Simulation summary

InGaAl4N2As4 (C2/m, monoclinic) was studied in DFT (r2SCAN), where its mean distance from the N site to its 6 nearest neighbours equals 2.216 Å.